reaction Al(N(CH3)2)(CH3)2* → Al(N(CH3)2)(CH3)* + CH3* on Mo(110)
functional: rev-vdW-DF2
remark: this method missed its lab check; no saddle, as the path falls straight to the products; the top lies below the separated reactants or products
energy of the highest point on the proposed path relative to the adsorbed reactant: -0.09 eV
highest energy on the proposed pathway, relative to the vapour-phase reactant: -2.53 eV

the reaction Co(tmeda)* → Co* + tmeda* on Al/Co-terminated CoAl(110), tmeda: tetramethylethylenediamine
functional: rev-vdW-DF2
remark: this method missed its lab check; the program warned about an electronic state; no saddle was found on the path
energy of the highest point on the proposed path relative to the adsorbed reactant: 1.46 eV

loss of one H atom from adsorbed RuH(PF₂)₂ to the Ru(0001) surface, leaving Ru(PF₂)₂* and H*
functional: r²SCAN+rVV10//rev-vdW-DF2
remark: the same calculation in rev-vdW-DF2 missed its lab check; no saddle, as the path falls straight to the products; the top lies below the separated reactants or products
energy of the highest point on the proposed path relative to the adsorbed reactant: -0.04 eV

reaction Ni(tmeda)Cl* → Ni(tmeda)* + Cl* on Al/Ni-terminated NiAl(110), tmeda: tetramethylethylenediamine
functional: RPBE//rev-vdW-DF2
remark: no saddle, as the path falls straight to the products
energy of the highest point on the proposed path relative to the adsorbed reactant: 0.13 eV

cyclo[CH(SiH₂)CHCHCHCH]* → Cp* + SiH₂* (* = adsorbed) on Si-terminated tetragonal MoSi₂(112)
functional: r²SCAN+rVV10//rev-vdW-DF2
remark: the same calculation in rev-vdW-DF2 missed its lab check; the surface itself rearranges; no saddle, as the path falls straight to the products
energy of the highest point on the proposed path relative to the adsorbed reactant: 1.03 eV